DFT results

| Crystal | Space group | Case | Theory | Remark | Result |
|---|---|---|---|---|---|
| β-Si3N4(0001) with 6.0 OH and 6.0 NH per nm² | - | C atom (bonded to 3 H and C; C-C 1.53 Å; one of 2 alike) of intact adsorbed AlEt3, coverage 0.67 per nm² | PBEsol ΔSCF on r²SCAN+rVV10 geometries | not checked against measurements; the surface is metastable, as it has a lower form | core-level C 1s binding-energy shift (relative to C bonded to 3 H and C in gaseous AlEt3) -0.63 eV |
| wurtzite zinc monoxide | P6_3mc | Ag_Zn-Va_O, charge +2, spin 1/2, about Cs symmetry, nucleus: Zn with 4 O at 1.95 to 2.00 Å, 3.07 Å from the atom with the most spin, mean of 2 alike | r²SCAN on HSE06 geometries | - | quadrupole coupling eQVzz/h of ⁶⁷Zn -9.45 MHz; net spin on the atom (in its Voronoi cell) 0.008 electrons |
| alpha-quartz silicon(IV) oxide | P3_221 | N_O-Zr_Si, most stable configuration of each charge state | DD-r²SCAN | the pair may not be bound; not checked against measurements | relaxation volume (charge 0) 26.4 Å³ |
| rock-salt PbSe | Fm-3m | In on Pb's site | HSE06 | this method missed its lab check | highest stable charge 1 e; lowest stable charge -1 e |
| a-InGaZnO (In:Ga:Zn = 2:1:2) | - | Zn atom (bonded to 5 O; 3.84 Å from the defect) at an O vacancy holding one H (charge +1; as H on metal; the missing O was bonded to 1 In, 1 Ga and 1 Zn; nearest metals Ga at 1.9 Å, Zn at 2.2 Å, Zn at 2.7 Å, In at 3.0 Å and Ga at 3.7 Å) | r2SCAN | such values missed their lab check; a learned potential made the glass; the sign means little, as η is near 1 | quadrupole coupling C_Q of ⁶⁷Zn -12.8 MHz; field-gradient asymmetry η 1 |
| interstitial O atom in the vicinity of the a-HfO2/a-InGa3Zn2O8 interface | - | 6.3 Å into the amorphous InGa3Zn2O8 from interface 1, bonded to 1 Ga + 1 O at charge +1, bonded to 1 Ga + 1 In + 2 Zn at charge -2 | TASK | one site in one model; a metastable level in HSE06; includes a wider rearrangement of the stack; the defect moves or rebonds away from this site; not converged with the cell's size; its depth differs with its charge; the same calculation in HSE06 missed its lab check | transition level above valence band of amorphous InGa3Zn2O8 (0/-1) 1.46 eV |
| tungsten monocarbide | P-6m2 | dissolved V, element-rich limits at μi = μi(pure element) or where a vacancy formation energy reaches zero, other compounds neglected | RPBE on r²SCAN geometries | the same calculation in r2SCAN missed its lab check | equilibrium activation energy of diffusion by W vacancies, from its most stable site (W-rich) 9.49 eV; equilibrium activation energy of diffusion by W vacancies, from its most stable site (C-rich) 9.08 eV |
| zinc-blende Si0.5Ge0.5 | - | B_Si-Va_Si, ordered alloy, total magnetic moment 0 μB for q = +1 and 1 μB for q = 0 | r2SCAN | the same atoms are lower as another defect; one charge would lose its carrier to a band; such values missed their lab check | emission width at 0 K (electron capture at charge +1) 0.06 eV |
| Zn substituting for Sc at the Σ5 (310)[001] symmetric tilt grain boundary in L12 Al3Sc | - | substituting for Sc 1.0 Å from the boundary plane, one solute atom per 1.06 nm² | r2SCAN | not checked against measurements | segregation energy from a substitutional site in bulk Al3Sc (negative if bound) -1.03 eV |
| monoclinic ZrO2 | P21/c | C on O's site next to Y on Zr's site, in its lowest form at each charge | DD-r²SCAN | not checked against measurements | lowest principal value of the elastic dipole (positive if it expands the crystal) (charge +3, Fermi level at the valence band top) 10.5 eV; middle principal value of the elastic dipole (positive if it expands the crystal) (charge +3, Fermi level at the valence band top) 16.3 eV; highest principal value of the elastic dipole (positive if it expands the crystal) (charge +3, Fermi level at the valence band top) 23.0 eV |
| YAG (yttrium aluminium garnet) | - | Nb_Y | HSE06 | less sure for a partly filled d or f shell; the host's gap may be too narrow | transition level above valence band (+2/+1) 2.67 eV; transition level below conduction band (+2/+1) 3.62 eV; transition level above valence band (+1/0) 4.16 eV; transition level below conduction band (+1/0) 2.12 eV |
| c-boron monoarsenide | - | S_As, electrically neutral, paramagnetic with 1 unpaired e⁻ | r2SCAN | - | displacement of S from the lattice site 0.20 Å |
| silicon dangling bond with two Si neighbors and one O neighbor, near the interface between Si(001) and Al2O3 | - | 0.6 Å into the Si from interface 2, the lower (001) face of Si against Al2O3, total charge 0, reaction: Si• + NH3 → Si-NH2 + H | HSE06 + transition-state theory with a kT/h prefactor | one path at one site in one model; the bonds that change differ from those named; the released atom ends up bonded, not free; not checked against measurements | log10 of the zero-point-corrected reverse rate per second (at 125 °C) 0.6; log10 of the zero-point-corrected reverse rate per second (at 400 °C) 5.9 |
| reaction Ni(PF3)* → Ni* + PF3* on Ni/Si-terminated NiSi(010) (axes b < a < c) | - | - | optB88-vdW//rev-vdW-DF2 | this method puts whole depositions too far uphill | reaction energy (each species adsorbed separately) 0.45 eV |
| AlInSe2Te monolayer (α-In2Se3 type, Se-Al-Te-In-Se bottom to top) | - | reversed form, fourfold metal above, in the cell of the polar form with fourfold metal below | HSE06 on r²SCAN+rVV10 geometries | not checked against measurements | electrostatic potential step (vacuum above minus below) 1.351 V |
| aluminium | Fm-3m | kink in the B step (close-packed, with a triangular microfacet) on the (111) surface, 10-fold coordinated Al site (neighbors within 3.41 Å) on vicinal (13 15 7) with 8.2 Å wide terraces and a kink–kink distance of 9.9 Å, no reconstruction | PBEsol | - | outward displacement from the bulk site (normal to the vicinal surface) 0.18 Å; mean change in its bond lengths from the bulk 0.9 % |